formula, symmetry, theory, result, expt.
Tl2CuUBr8, P2/m, HSE06, theoretical minimum direct band gap 1.33 eV, -
X1-Gd2SiO5, -, HSE06, theoretical minimum direct band gap 6.60 eV, "band gap 5.95 eV (monoclinic, single crystal)"
Ag2SnTeO6, C2/m, r2SCAN, theoretical minimum direct band gap 0.19 eV; bandgap calculated with spin–orbit coupling (SOC) 0.05 eV, -
TiV4S8, P6_3/mmc, HSE06, theoretical minimum direct band gap 0.50 eV, -
Rb2O2H2SeCl4, Cmc21, HSE06, theoretical minimum direct band gap 4.08 eV; bandgap calculated with spin–orbit coupling (SOC) 3.76 eV, -
Bi(TeO3)I, P2_1/c, r²SCAN+rVV10, theoretical minimum direct band gap 2.78 eV; bandgap calculated with spin–orbit coupling (SOC) 2.30 eV, -
CaWF5, C2/c, HSE06, theoretical minimum direct band gap 3.31 eV, -
LuAg(CO3)2, C2/c, r2SCAN, theoretical minimum direct band gap 3.58 eV, -